At the hybrid DFT (HSE06) level, Y on Al's site next to Y on Al's site in alpha-Al2O3 [R-3c] (charge +2, spin 1, about C1 symmetry, nucleus: Y with 9 O at 2.04 to 2.91 Å, part of the defect, 6.14 Å from the atom with the most spin) shows a local spin population from Voronoi analysis of -0.005 electrons, a site-projected net spin of s character (PAW sphere) of -0.002 electrons, an atomic d spin population ρd (PAW sphere) of -0.008 electrons and a f-orbital spin population in the atom's PAW sphere of 0.001 electrons.
According to r2SCAN on HSE06 geometries, Hg on Ge's site in diamond-cubic Ge [Fd-3m] (at the measured lattice, charge -1, spin 1/2, about Cs symmetry, nucleus: Hg with 4 Ge at 2.50 to 2.59 Å, part of the defect, 2.59 Å from the atom with the most spin) (remark: probably depends on the cell's size; sensitive to the k-mesh) has a local spin population from Voronoi analysis of 0.091 electrons.